Formula & Symmetry & Case & Theory & Remark & Result \\
\hline
SrLuCuS3 & Cmcm & - & HSE06 & - & theoretical minimum direct energy gap 2.49 eV \\
ScOsGe & P-62m & (0001) surface & r2SCAN & - & surface formation energy 2.17 J m⁻² \\
In2Mo3O12 & Pbcn & interstitial Si & r2SCAN & with the framework broken & Si binding energy (one added atom) 0.19 eV \\
K2Hf3Se6 & C2/m & (131) surface & r2SCAN & - & surface formation energy 0.32 J m⁻² \\
(010)-oriented orthorhombic AlNbTi$_{2}$ surface & Cmcm, no. 63 & - & r2SCAN & - & workfunction 4.53 eV \\
Ga2Al4O9 & P-3c1 & - & PBEsol & - & enthalpy of formation -2.70 eV atom⁻¹ \\
thio-LISICON GeLi$_{4}$S$_{4}$ & - & - & r²SCAN+rVV10 & - & bulk modulus B 37 GPa \\
Y6GaTe3Se2 & C2/m & - & r²SCAN+rVV10 & - & enthalpy of formation -1.66 eV atom⁻¹ \\
rhombohedral AgCF$_{3}$O$_{3}$Se & R$\bar{3}$, no. 148 & - & r²SCAN+rVV10 & - & atomic volume 15.2 A^3/atom \\
La3AgSiS7 & P63 & start: HSE06 & G0W0 from HSE06 & - & smallest direct quasiparticle gap from G0W0 on top of HSE06 3.26 eV; excess of the smallest direct quasiparticle bandgap over the fundamental one in one-shot GW from HSE06 0.16 eV \\
(101)-oriented monoclinic ordered AgAlTe$_{0.5}$Se$_{1.5}$ surface & C2, no. 5 & - & r2SCAN & - & r²SCAN adsorption energy E$_{ads}$ of molecularly adsorbed H$_{2}$ -0.05 eV \\
orthorhombic CdPt$_{5}$ & Cmmm, no. 65 & - & r²SCAN+rVV10 & - & bulk modulus B 241 GPa \\